DFT (PBEsol) gives orthorhombic Pt4Ni2Ge2Si (space group Amm2) (-3% equibiaxial strain in (001)) a density of states within about 0.2 eV of the Fermi level of 0.231 states/eV per atom, an energy relative to the unstrained cell of 20.50 meV/atom and a mean in-plane stress, positive in tension of -7.555 GPa.
DFT (PBEsol) predicts that EuTiO3 (space group Pm-3m) (remark: doubtful) has a density of states within about 0.2 eV of the Fermi level of 0.747 states/eV per atom and a spin polarisation near the Fermi level of 74.00 %.
DFT (PBE) predicts that rhombohedral Co3PtGeSi3 (space group R3) (+1.2% equibiaxial strain in (0001)) has a density of states within about 0.2 eV of the Fermi level of 0.467 states/eV per atom, an energy relative to the unstrained cell of 3.186 meV/atom and a mean in-plane stress, positive in tension of 3.448 GPa.
r2SCAN meta-GGA predicts that rhombohedral AgInSe2 (space group R3m) has a density of states within about 0.2 eV of the Fermi level of 0.159 states/eV per atom and an energy relative to the I-42d structure of 83.08 meV/atom.
vdW-DF2 predicts that 1T-NiTe2 (space group P-3m1) has a density of states within about 0.2 eV of the Fermi level of 0.686 states/eV per atom and a mean Fermi velocity of 4.498 10⁵ m/s.
r2SCAN+rVV10 predicts that tetragonal TaSi4Ge5 (space group I-4m2) has a density of states within about 0.2 eV of the Fermi level of 0.420 states/eV per atom.
DFT-LDA gives Sr2NiMoS6 (space group Fm-3m) a density of states within about 0.2 eV of the Fermi level of 0.781 states/eV per atom.
DFT (PBEsol) predicts that NiCu2 (space group C2/m) (remark: doubtful) has a density of states within about 0.2 eV of the Fermi level of 0.717 states/eV per atom.